DFT results

## 4H-SiC, Pt_Si, 4H phase, S = 1/2 center at the Si h site, net charge +1 e, local symmetry close to Cs
HSE06 results
net spin on all the C atoms: 0.56 electrons
net spin on all the Pt atoms: 0.30 electrons
net spin on all the Si atoms: 0.13 electrons